DFT results

Co2NiGa3(1 1 0) surface [P4/mmm, No. 123], 3.9 Å film by HISS (remark: doubtful: it includes the strain energy of another functional's geometry) → surface energy 0.38 J m-2
IrPdCuGa(1 1 0) surface [F-43m, No. 216], 10.6 Å film by HISS (remark: doubtful: it includes the strain energy of another functional's geometry) → surface energy 1.83 J m-2
IrPt7Ni2 [Cm, No. 8] by DFT-PBEsol (remark: doubtful: the average over energy may be far from the value at the Fermi level itself, and can even change the other way) → density of states N(E) averaged over approximately E_F ± 0.4 eV 1.481 states/eV per atom
rock-salt AgCl [Fm-3m, No. 225], tellurium-on-chlorine substitution, 12.5% Te by DFT (LDA) → calculated occupied-unoccupied gap 0.000 eV